Simulation summary

amorphous SiO2 with 4.1 OH per nm², surface O atom (bonded to Si, and to Si of the adsorbate; 0.4 Å below the adsorbate-free surface's top heavy atom) beside the adsorbed product of the step O-Si(SiCl3)Cl2* + H2O → O-Si(SiCl3)Cl(OH)* + HCl (earlier: Si2Cl6 binds at O-H and loses Cl as HCl; SiCl3 = trichlorosilyl), coverage 0.69 per nm² by PBEsol ΔSCF on r²SCAN+rVV10 geometries (remark: its lab check passed, but had no case like this; one small patch, and a learned potential made the glass; the surface is metastable, as it has a lower form; the product may have lower forms) → BE(O 1s) relative to E_vac of the surface prior to adsorption (single-line experimental calibration) 537.98 eV, O 1s core-level shift with respect to the substrate line -0.18 eV
bare m-HfO2(-111) surface, surface O atom (bonded to 2 Hf, and to Hf of the adsorbate; 0.1 Å above the adsorbate-free surface's top heavy atom) beside intact adsorbed Hf(NMe2)4, adsorbed at an areal density of 0.76/nm² by HSE06 ΔSCF on r²SCAN+rVV10 geometries (remark: its lab check passed, but had no case like this) → BE(O 1s) relative to E_vac of the surface prior to adsorption (single-line experimental calibration) 534.78 eV, O 1s core-level shift with respect to the substrate line -0.70 eV
amorphous SiO2 film between (111)-oriented platinum electrodes, O atom (bonded to 2 Si at 1.61 to 1.62 Å with an angle of 169°; 4.9 Å into the amorphous SiO2 from the electrode's outer plane) in a stack by PBEsol ΔSCF on r²SCAN geometries (remark: atoms' shifts narrowly missed their lab check; one small model of the interface; the stack has a lower, rebuilt form; the oxide's binding energies are probably too high) → XPS binding energy of O 1s with respect to the Fermi level, calibrated to a single experimental line 532.31 eV
orthorhombic Hf0.5Zr0.5O2 sandwiched between two TiN(111) electrodes, O atom (bonded to 3 Ti at 1.99 to 2.13 Å and 1 Zr at 2.03 Å; 1.1 Å outside the electrode's outer plane that the polarization points towards) in a stack by r²SCAN ΔSCF (remark: atoms' shifts narrowly missed their lab check; one small model of the interface; the stack's own moments are left out; the oxide's binding energies are probably too high) → XPS binding energy of O 1s with respect to the Fermi level, calibrated to a single experimental line 531.08 eV
bare a-InGaZnO4 surface, surface O atom (bonded to 2 Ga, and to Si of the adsorbate; 0.4 Å below the adsorbate-free surface's top heavy atom) beside reacted SiMe3Cl (split into C3H9Si (on O) and Cl (on Zn)), adsorbed at an areal density of 0.86/nm² by r²SCAN ΔSCF on r²SCAN+rVV10 geometries (remark: its lab check passed, but had no case like this; one small patch, and a learned potential made the glass; other products may be lower) → BE(O 1s) relative to E_vac of the surface prior to adsorption (single-line experimental calibration) 538.01 eV, O 1s core-level shift with respect to the substrate line 1.97 eV, initial-state component of the O 1s binding energy shift with respect to the substrate line 1.37 eV, final-state contribution to the O 1s core-level shift relative to the substrate peak 0.60 eV
hydroxylated monoclinic ZrO2(-111), with 4.5 bridging OH per nm², surface O atom (bonded to 2 H and Zr; donating an H bond to O; 0.9 Å above the adsorbate-free surface's top heavy atom) beside reacted MeSO3H (split into CH3O3S (on Zr) and H (on O)), coverage 0.75 per nm² by r²SCAN ΔSCF on r²SCAN+rVV10 geometries (remark: its lab check passed, but had no case like this; other products may be lower) → BE(O 1s) relative to E_vac of the surface prior to adsorption (single-line experimental calibration) 538.68 eV, O 1s core-level shift with respect to the substrate line 4.02 eV, initial-state component of the O 1s binding energy shift with respect to the substrate line 1.97 eV, final-state contribution to the O 1s core-level shift relative to the substrate peak 2.05 eV
bare Mo(110), O atom (in C4O4W; bonded to C, and to 3 Mo of the surface) of the adsorbed product of the step W(CO)5* → W(CO)4* + CO* (earlier: W(CO)6 dissociates at its bond to CO), coverage 0.89 per nm² by PBEsol ΔSCF on r²SCAN+rVV10 geometries (remark: its lab check passed, but had no case like this; the product may have lower forms) → Fermi-referenced O 1s XPS binding energy calibrated to a single measured peak 532.01 eV
bare (0001)-oriented slab of hexagonal La2O3, surface O atom (bonded to 3 La, and to Hf of the adsorbate; 0.5 Å above the adsorbate-free surface's top heavy atom) beside the adsorbed product of the step HfCl4 → HfCl3* + Cl*, adsorbed at an areal density of 0.83/nm² by PBEsol ΔSCF on r²SCAN+rVV10 geometries (remark: its lab check passed, but had no case like this; the product may have lower forms; a little less sure, as it converged slowly) → BE(O 1s) relative to E_vac of the surface prior to adsorption (single-line experimental calibration) 534.34 eV